Task: estimate the r2SCAN on HSE06 geometries result for a C vacancy defect adjacent to a substitutional vanadium impurity at the Si site in 4H-SiC in No. 186 (4H polytype, charge +1, spin 1, on the hexagonal site of C and the hexagonal site of Si, about C3v symmetry).
Answer: combined contribution of all carbon atoms to the net spin magnetisation 0.10 electrons, combined contribution of all silicon atoms to the net spin magnetisation 0.28 electrons and combined contribution of all vanadium atoms to the net spin magnetisation 1.62 electrons